Crystal; Symmetry; System; Functional; Remark; Result
the reaction HCHO* → HCO* + H* on Ir(111) precovered with 1.9 (EtCp) per nm²; -; 1.61 nm² cell; RPBE//rev-vdW-DF2; "the saddle is mainly another motion than the bond's breaking; the clean surface's cell may differ in width; the clean surface's value is doubtful"; coverage-induced shift of the transition-state energy from its clean-surface value, both relative to the gas phase 0.31 eV
orthorhombic (Pca2_1) Hf0.5Zr0.5O2(001) ferroelectric capacitor with O-terminated RuO2(100) electrodes at zero bias; -; 8 cation planes thick, ordered alloy, rutile RuO2 strained to fit the film, abrupt single-domain model, polarization counted from cubic fluorite, with 1/2 O added and 1/2 H added for each outermost cation at its top interface, polarized away from the top interface; LDA on r²SCAN+rVV10 geometries; "the same calculation in HSE06 missed its lab check; sensitive to spin; the film became distorted at an interface"; "EC − EF at the interface that the polarisation points away from 3.29 eV; electron barrier height for polarization directed toward the interface 1.78 eV; depth of the valence-band maximum below the electrode Fermi level (P away from the interface) 0.70 eV; φBp at the interface where P points from the film into the electrode 2.21 eV"
MgZn7Se8; F-43m; Bi on the Se site, ordered alloy, 16e Wyckoff site, 4-fold Zn coordination, average bond length 2.47 Å; r²SCAN with HSE06 band edges; "spin-orbit coupling matters here, and is left out; the host's gap may be too narrow; this method missed its lab check"; "(+/0) thermodynamic transition level above the valence band edge 0.80 eV; (+/0) thermodynamic transition level below the conduction band edge 1.69 eV; (0/-) thermodynamic transition level above the valence band edge 1.36 eV; (0/-) thermodynamic transition level below the conduction band edge 1.14 eV"
NbC; Fm-3m; Ta dissolved, chemical-potential range limited by precipitation of the pure elements or by vacancies forming spontaneously, without other compounds as competing phases; DFT-r2SCAN; "not checked against measurements; this route is in doubt"; "equilibrium Ea for interstitial diffusion from the ground-state site, Nb-rich 12.07 eV; equilibrium Ea for interstitial diffusion from the ground-state site, C-rich 12.13 eV"
Si(100)-(2×1), with one Cl on each dimer atom; -; "etch step (*Si)2(*SiCl)CCl + HCl(g) → (*Si)2CHCl + *SiCl2 (HCl breaking the C-Si dimer bond; C in place of the reacting Si atom), 1.18 nm² cell"; transition-state theory on rev-vdW-DF2//r²SCAN+rVV10; "r2SCAN+rVV10 missed its lab check on barriers; a lower path may exist"; "log₁₀[r(1 Torr, 25 °C)/s⁻¹] for reaction from the gas phase (r per free site) -22.4; log₁₀[r(1 Torr, 250 °C)/s⁻¹] for reaction from the gas phase (r per free site) -11.4; log₁₀[r(1 Torr, 600 °C)/s⁻¹] for reaction from the gas phase (r per free site) -5.4; log10(k/s⁻¹) for barrier crossing from the adsorbed state at 25 °C -15.9"
Ni3Al; Pm-3m; L1₂ structure, shear on (111) along [11-2], all other stresses relaxed; DFT-PBEsol; past the first instability in PBEsol; "shortest Ni–Ni bond length at peak stress among bonds present in the unstrained crystal 2.44 angstrom; length of the longest original Ni–Ni bond at the stress maximum 2.68 angstrom; min. Ni-Al distance at max. stress (neighbors defined at zero strain) 2.44 angstrom; maximum Ni–Al bond length at peak stress (bonds as defined in the unstrained crystal) 2.68 angstrom"
TiC; Fm-3m; interstitial I, I takes a site of C and pushes that atom out, under 1 bar of I2, if no compound forms; DFT-r2SCAN; "not checked against measurements; the small cell strains the interstitial, raising its energy"; "log10 of the equilibrium concentration of dissolved I in atoms per host atom at 100 °C -136.6; log10 of the equilibrium concentration of dissolved I in atoms per host atom at 400 °C -77.7; log10 of the equilibrium concentration of dissolved I in atoms per host atom at 800 °C -50.3"
pristine α-Al2O3(0001); -; "band of the Mo-O stretch of O bonded to two Al and Mo (mixed with the skeletal bend at Al bonded to six O; one mode per cell) at the reacting site after the step MoF6 → MoF5* + F*, cell covering 1.4 square nanometres"; DFT-PBEsol; "such values missed their lab check in r2SCAN+rVV10; the product may have lower forms"; harmonic normal-mode frequency 782 cm-1
La2O3(0001) (hexagonal, hydroxylated, 10.0 OH/nm²); -; "surface O atom (bonded to H and 2 La, and to Ta of the adsorbate; 0.1 Å above the adsorbate-free surface's top heavy atom) beside the adsorbed product of the step O-Ta(NtBu)(NEt2)2* + H2O → O-Ta(NtBu)(NEt2)(OH)* + HNEt2 (earlier: Ta(NtBu)(NEt2)3 binds at O-H and loses NEt2 as HNEt2), coverage = 0.83/nm2"; r²SCAN ΔSCF on r²SCAN+rVV10 geometries; "its lab check passed, but had no case like this; one of several forms of this termination; the surface is metastable, as it has a lower form; the substrate's O line converged slowly; the product may have lower forms; a little less sure, as it converged slowly"; "O 1s binding energy shift relative to the substrate peak 2.67 eV; core-hole screening contribution to the O 1s BE shift relative to the substrate signal 1.24 eV"
vacancy-compensated Ho-doped Pca2₁ HfO2, Ho on 12.5% of cation sites and vacancies on 3.12% of O sites; -; zero pressure, one Hf28Ho4O62 SQS; r²SCAN+rVV10; -; "effective number of nearest neighbors of Ho 6.8; average bond length lav of Ho 2.286 angstrom; effective number of nearest neighbors of Hf 6.5; average bond length lav of Hf 2.124 angstrom; effective number of nearest neighbors of O 3.4; average bond length lav of O 2.137 angstrom"
gas-phase insertion transition state [GeCl4···GeH2]‡ leading to GeH2ClGeCl3; -; singlet PES; ωB97X-D3(BJ); -; "length of the breaking Ge–Cl bond 2.19 angstrom; Mayer bond order of the breaking Ge–Cl bond 0.86; forming Ge–Ge bond length 2.88 angstrom; Mayer bond-order index for the developing Ge-Ge bond 0.37; distance between the Ge and Cl atoms of the bond being made 2.58 angstrom; MBO(Ge···Cl) for the bond being formed 0.36"
pristine monoclinic WO3(001); -; recoil ejection of WO from the surface, whole WO group kicked along the outward surface normal, 5 W–O bonds to the surface, group's W atom 1.65 Å below the topmost atom, 1.08 nm² cell, 0 K; PBEsol on r²SCAN geometries; not checked against measurements; frozen-fragment dissociation energy for loss of neutral WO 19.76 eV
single B atom inserted into amorphous Ru50Ta50; -; in one cell, at the most stable site, with nearby atoms Ru 2.09, Ru 2.12, Ru 2.13, Ta 2.36, Ru 2.44, Ta 2.47, Ta 2.54, Ta 2.81 Å away, without zero-point energy; RPBE on rescaled r²SCAN geometries; "not checked against measurements; a learned potential made the glass"; solution energy at the most stable site per atom, relative to α-rhombohedral B -1.15 eV
amorphous In-Ga-Zn oxide (In:Ga:Zn = 5:1:3); -; "In atom (with a share of the trapped electrons; neighbours O at 2.07, 2.10, 2.26 and 2.29 Å; nearest metal In at 2.83 Å; 1.98 Å from the defect) at an O vacancy holding one H (charge -1; as H on metal; the missing O was bonded to 2 In and 2 Zn; nearest metals In at 1.7 Å, In at 2.0 Å, Zn at 2.3 Å, Zn at 2.9 Å and Ga at 3.6 Å)"; DFT-r2SCAN; "not checked against measurements; a learned potential made the glass; it may ionize in a larger cell; metals trap two of the electrons, and in HSE06 such forms are almost never as stable as charge +1; without the cell's charged background, about 0.2 eV higher per unit of positive charge; with the core hole its sign may differ"; "In 1s XPS binding energy shift (initial-state approximation) referenced to the mean of all In sites in the defect-free film 0.03 eV; initial-state In 1s core-level binding energy shift relative to the same atom in the defect-free structure 0.36 eV"
the reaction Cu(P(CH3)3)(acac)* → Cu(acac)* + P(CH3)3* on Al-terminated θ-CuAl2(001) precovered with 16.4 H per nm²; -; 1.83 nm² cell, acac: acetylacetonate; rev-vdW-DF2; "this method missed its lab check on clean surfaces' barriers; the saddle has no imaginary mode on a rigid slab; the surface itself rearranges; the layer rearranges into a higher form than its reference, and a lower one may exist; may include a further rebuilding of the surface"; apparent activation energy relative to the gas-phase reactant -1.18 eV
clean AlN(10-10) slab; -; "reaction SiH2Cl2(g) → SiH2Cl* + Cl* (dissociative adsorption; SiH2Cl goes to the N atom and Cl to the Al atom) at two bonded surface atoms (bare Al and bare N), calculated in a cell of 1.23 square nanometers"; r²SCAN+rVV10; its k-points omit Γ, so the gap may be too wide; "highest occupied level of the slab relative to the vacuum level before the reaction -5.84 eV; slab LUMO energy relative to vacuum before the reaction step -2.42 eV"